First-principles data

DFT (PBE) gives the (001) surface plane of TiN (titanium(III) nitride) (film 8.5 angstroms in thickness) a surface formation energy of 1.30 J m⁻². non-SCC DFTB+LJ (tight binding) predicts that the (11-20) surface plane of trigonal C7Si [P3m1] (film 5.3 angstroms in thickness) has a surface formation energy of -0.43 J m⁻². DFT (PBEsol) gives the (001) surface plane of orthorhombic W2MoSi6 [C222] (film 19.8 angstroms in thickness) a surface formation energy of 2.25 J m⁻². PET-MAD-S 1.6 (machine-learned potential) gives the (100) surface of Y2AlSnGe2 [C2/m] (20.8 Å film) a surface formation energy of 1.28 J m⁻².